Computed values

bare Ru(0001), reaction CoCp(CO)2 → CoCp(CO)2* (between the inhibitors; CoCp(CO)2 = dicarbonyl(cyclopentadienyl)cobalt) at a full inhibitor layer of (dimethylamino)trimethylsilane (bound by SiMe3(NMe2) → SiC5H14N* + ½ H2; 1.9 per nm²), 1.57 nm² cell, gas at 10 Pa | transition-state theory on optB88-vdW//r²SCAN+rVV10 (remark: not checked against measurements; from a constrained structure, not a true saddle; the inhibitors move aside, over an unknown barrier; the top may be a constrained point on the way into the layer; with estimated vibrations) | log10 of the rate constant of the reaction from the adsorbed state in s⁻¹ (250 °C) 3.1
a-InGaZnO4 at a low density of 5.24 g/cm³, O atom (bonded to 4 In; 3.95 Å from the defect) at an O vacancy (charge 0; the missing O was bonded to 2 In and 2 Zn; nearest metals In at 1.7 Å, Zn at 1.9 Å, In at 2.1 Å, Zn at 2.1 Å and Ga at 3.4 Å) | r2SCAN meta-GGA (remark: not checked against measurements; a learned potential made the glass; with the core hole its sign may differ) | initial-state O 1s binding-energy shift (relative to its element's mean in the defect-free film) -0.36 eV | initial-state O 1s binding-energy shift (relative to the same atom without the defect) -0.06 eV
amorphous indium gallium zinc oxide with an atomic ratio of In:Ga:Zn = 1:1:4, In atom (neighbours O at 2.12, 2.13, 2.14, 2.22 and 2.37 Å; nearest metal Zn at 3.27 Å), sample 3, generated by quenching, no defect introduced | r²SCAN ΔSCF (remark: not checked against measurements; a learned potential made the glass) | core-level In 3d binding-energy shift (relative to its element's mean in the defect-free film) 0.29 eV
the gas-phase ion-pair formation e⁻ + PMe → P⁻ + CH3⁺ + e⁻ | PBE0-D3(BJ)//ωB97X-D3(BJ) (remark: not checked against measurements) | thermochemical threshold energy at 0 K 12.04 eV
gaseous W(NH2)3, name: triamidotungsten | CCSD(T)//ωB97X-D3(BJ) (remark: not checked against measurements; a ground state's spin is unsure) | adiabatic ionization energy 6.28 eV
gas-phase dissociation NbEtCl4 → NbEtCl3 + Cl | ωB97M-V//ωB97X-D3(BJ) (remark: not checked against measurements) | bond dissociation energy at 0 K 3.07 eV
surface decomposition of CH2NH2* to CHNH2* + H* on the Si termination of tetragonal-phase MoSi2(112) | RPBE//rev-vdW-DF2 (remark: not checked against measurements; the surface itself rearranges) | reaction energy (each species adsorbed separately) 0.39 eV
Si-terminated IrSi(011) surface with one Si atom at 2.7 Å depth replaced by Ru, indexed with b < a < c | BEEF-vdW on rescaled rev-vdW-DF2 geometries (remark: the same calculation in rev-vdW-DF2 missed its lab check on pure metals; a whole plane shifted sideways, so it may depend on the slab's size) | substitution energy (Ru taken from solid Ru, Si returned to solid Si) 3.42 eV
Fe in place of Ti paired with a vacancy of O at the head-to-tail 90° domain wall on (101) in tetragonal PbTiO3, charge +1, defect at (0.5, 0.5, 0.5) and (0.5, 0.5, 1) of the non-polar parent's cell, one defect per 89 Å² of wall | PBEsol on r²SCAN+rVV10 geometries (remark: not checked against measurements; the periodic cell distorts the wall's potential step; uncorrected for its images' field, which can attract the wall; a lower bound) | highest overall climb for the wall to pass the defect (easier direction) 0.155 eV | highest overall climb for the wall to pass the defect (harder direction) 0.581 eV
O3/β-Si3N4(0001) with 6.0 NH2 and 6.0 NH per nm², coverage 0.67 per nm², reacted: split into O2 (on Si) and NOH2 (with NH2 from the surface, unbound), 1 O-O bond opened | r²SCAN+rVV10 (remark: not checked against measurements; other products may be lower) | reactive adsorption energy from the gas (negative if exothermic) -1.61 eV
reaction Hf(N(CH3)2)3(NH2)* → Hf(N(CH3)2)2(NH2)* + N(CH3)2* on Hf/N-terminated HfN(100) | r²SCAN+rVV10//rev-vdW-DF2 (remark: this method puts whole depositions too far uphill; the program warned about an electronic state) | reaction energy (each species adsorbed separately) 0.58 eV
bcc Mo(001) / Ru-terminated CsCl-type RuAl(001) junction, listed bottom to top, strain ≤ 2.8%, close-packed rows parallel | r2SCAN meta-GGA (remark: this method missed its lab check; an idealized interface) | work of adhesion (between the lower Mo and the upper RuAl) 7.13 J/m²
e + SiCl2I2 → I + SiCl2I+ + 2e (dissociative ionization, gas phase) | CCSD(T)//ωB97X-D3(BJ) (remark: not checked against measurements) | thermochemical threshold energy at 0 K 10.52 eV
Si–O bond-breaking reaction of the H2F3⁻ anion with the silylated oxide or low-κ film model cluster Si(CH3)3-OSi(OH)3 in water, with 3 extra water molecules treated explicitly, 1 mol L⁻¹ etchant, direct pathway involving no adduct | ωB97M-V/SMD//B3LYP-D4 (remark: this method missed its lab check) | Gibbs energy barrier at 25 °C (largest rise from the reactants or any minimum reached first) 75.7 kJ/mol | log10 of the Eyring rate per bond in s⁻¹ (25 °C, 1 mol/L of etchant) -0.5 | log10 of the second-order Eyring rate constant per bond in L mol⁻¹ s⁻¹ (25 °C, dilute limit) -0.5
4H-SiC (space group P63mc), Cl on C's site next to interstitial F, 4H polytype, charge 0, on the C site with 4 Si at 1.88 to 1.90 Å, atom: F with 3 Si at 1.75 to 2.11 Å and 1 Cl at 2.19 Å, part of the defect | PBEsol ΔSCF on r²SCAN geometries (remark: such values missed their lab check, which had only other elements) | core-level F 1s binding-energy shift (relative to F on C's site at charge +1) -2.04 eV
antiparallel bilayer of GaSe-type AlS on H-MoTe2 sliding from AbA BaaB to AbA CbbC stacking, stacking listed bottom to top, anions in uppercase, layers strained to a common in-plane lattice constant | r²SCAN+rVV10 (remark: not checked against measurements) | lattice constant 3.547 Å | biaxial strain of the H-MoTe2 layer 0.3 % | biaxial strain of the GaSe-type AlS layer -0.28 % | change in the electrostatic potential step (vacuum above minus below) 40.3 mV | switchable 2D polarization (half the magnitude of the change in the vertical dipole per area) 0.179 pC/m | interlayer binding energy (in AbA BaaB stacking) 17.29 meV/Å²
one Li atom on free-standing monolayer 1H-WSe2 with one W vacancy | RPBE on r²SCAN+rVV10 geometries (remark: not checked against measurements; a trap on the path costs more to leave; from below, a trap on the path costs more to leave; leaving the opening costs more) | barrier to pass through the sheet from where it lands (from above) 0.03 eV | barrier to pass through the sheet from where it lands (from below) 0.03 eV
the reaction CHCHCHCHCHCHCCH* → CHCHCHCHCCH* + C2H2* on Al-terminated θ-CuAl2(001) | RPBE//rev-vdW-DF2 (remark: not checked against measurements) | reaction energy (each species adsorbed separately) -0.04 eV
wurtzite GaN (space group P63mc), vacancy of N, charge 0, spin 1/2, about Cs symmetry, nucleus: Ga with 4 N at 1.94 to 1.95 Å, 5.57 Å from the atom with the most spin, mean of 4 alike | HSE06 hybrid DFT (remark: the sign means little, as η is near 1) | quadrupole coupling eQVzz/h of ⁶⁹Ga -2.01 MHz | field-gradient asymmetry η 0.93
adsorbed C monomer on clean α-Al2O3(0001) | HSE06//r²SCAN+rVV10 (remark: the same calculation in r2SCAN+rVV10 missed its lab check on barriers) | hopping diffusion barrier in the easiest direction 1.434 eV
α-In2Se3-structured In2S3 single layer, in a form with sixfold metals and the middle anion moved along a lattice vector, on its own relaxed lattice | r²SCAN+rVV10 (remark: not checked against measurements) | energy relative to the polar form -51.93 meV per 5-atom cell
Mo dissolved interstitially in low-k organosilicate glass (SiCOH) with two CH3 groups for every three Si, q = 0, ensemble mean over amorphous models, lowest-energy site in each | r2SCAN meta-GGA (remark: not checked against measurements; the glass is a bond-switching model) | solution energy (against bulk Mo) 4.75 eV | solution energy (against a free Mo atom) -0.87 eV
interstitial oxygen near the interface between amorphous HfO2 and the underlying amorphous In3GaZn2O8, 5.8 Å into the amorphous In3GaZn2O8 from interface 2, bonded to 1 O at charge +2, bonded to 1 Ga + 2 In + 1 Zn at charge -2 | r2SCAN meta-GGA (remark: one site in one model; one charge is only metastable; the glass itself may hold the carrier; the defect moves or rebonds away from this site; not converged with the cell's size; the same calculation in HSE06 missed its lab check) | transition level above valence band of amorphous In3GaZn2O8 (+1/0) -0.15 eV
CoSi2 (space group Fm-3m, no. 225), 0.2 at.% Co-rich | RPBE + transition-state theory with r²SCAN vibrations (remark: the same calculation in r2SCAN missed its lab check on diffusion in compounds; the vibrations may not be converged with the k-points; a lower path may exist) | log10 of the net-transport (not tracer) diffusivity of Si in cm²/s at 100 °C -46.5 | log10 of the net-transport (not tracer) diffusivity of Si in cm²/s at 300 °C -30.5 | log10 of the net-transport (not tracer) diffusivity of Si in cm²/s at 400 °C -26.1
gaseous W(vinyl)Cl5, name: pentachloro(vinyl)tungsten | ωB97X-D3(BJ) | zero-point energy 1.320 eV
amorphous indium gallium zinc oxide with an atomic ratio of In:Ga:Zn = 10:1:1, In atom (bonded to 5 O; 3.70 Å from the defect) at interstitial H (charge -1; as a hydroxyl; nearest metals Ga at 2.4 Å, In at 2.8 Å, In at 3.0 Å, In at 3.1 Å and In at 3.1 Å) | r2SCAN meta-GGA (remark: such values missed their lab check, which had only other elements; a learned potential made the glass; metals trap two of the electrons, and in HSE06 such forms are almost never as stable as charge +1; includes a lasting rearrangement of the glass) | quadrupole coupling C_Q of ¹¹⁵In -160 MHz | field-gradient asymmetry η 0.17
one Mo atom on ideal, vacancy-free freestanding monolayer graphene | rev-vdW-DF2 on r²SCAN+rVV10 geometries (remark: the same calculation in r2SCAN+rVV10 missed its lab check) | binding energy (at its deepest site, against the free atom, positive if bound) 0.35 eV | energy relative to the free atom (at the transition state for passing through) 6.00 eV
aqueous [Ca(NO3)(H2O)6]⁺, distorted dodecahedral, singlet, ligand bound by 2 O; ligand, in any protonation state: nitrate | ωB97M-V/SMD//B3LYP-D4 with no outer waters | lowest Wiberg bond order from Ca to the ligand's O 0.05 | highest Wiberg bond order from Ca to the ligand's O 0.06 | lowest Wiberg bond order from Ca to water 0.05 | highest Wiberg bond order from Ca to water 0.06
single Cu adatom on the Ta(110) surface whose outermost layer is one-quarter Ga | transition-state theory on r²SCAN+rVV10 (remark: not checked against measurements; the added element's arrangement is assumed; the prefactor is assumed, and may be tenfold off) | rate per path of exchange with a surface atom (25 °C) 0.24 s⁻¹ | rate per path of exchange with a surface atom (100 °C) 100 s⁻¹ | rate per path of exchange with a surface atom (250 °C) 110000 s⁻¹ | rate per path of exchange with a surface atom (400 °C) 5.1e+06 s⁻¹
CO2_ads → CO_ads + O_ads on aluminum-terminated Al3Ti(110) | harmonic transition-state theory on rev-vdW-DF2 (remark: this method missed its lab check on barriers) | log10 of the forward rate constant in s⁻¹ (200 °C) 12.6 | log10 of the forward rate constant in s⁻¹ (300 °C) 12.8 | log10 of the forward rate constant in s⁻¹ (400 °C) 12.8 | log10 of the backward rate constant in s⁻¹ (300 °C, per site at unit coverages) -1.5 | log10 of the reaction probability per collision from the gas (300 °C) 0.0
Ge–Ge bond cleavage in GeH2(GeH3)-GeH3 (Ge cluster model) by H2O, assisted by HF, in aqueous solution, with 3 extra water molecules treated explicitly, 1 mol L⁻¹ etchant, direct pathway involving no adduct | ωB97M-V/SMD//B3LYP-D4 (remark: this method missed its lab check; ωB97M-V's barriers for Ge and SiGe are far above those from measured etch rates) | gas-phase electronic part of the Gibbs energy barrier at 25 °C 187.4 kJ/mol | continuum solvation part of the Gibbs energy barrier at 25 °C -68.2 kJ/mol | zero-point part of the Gibbs energy barrier at 25 °C -4.5 kJ/mol | thermal enthalpy part of the Gibbs energy barrier at 25 °C 3.3 kJ/mol | entropic (-TΔS) part of the Gibbs energy barrier at 25 °C 46.9 kJ/mol
amorphous form of In2O3, O atom (bonded to 3 In; 2.04 Å from the defect) at interstitial H (charge +1; as a hydroxyl; nearest metals In at 2.5 Å, In at 2.6 Å, In at 2.9 Å, In at 3.1 Å and In at 3.3 Å) | r2SCAN meta-GGA (remark: such values missed their lab check; a learned potential made the glass; the structure isn't a minimum in HSE06; the sign means little, as η is near 1) | quadrupole coupling C_Q of ¹⁷O 4.75 MHz | field-gradient asymmetry η 0.94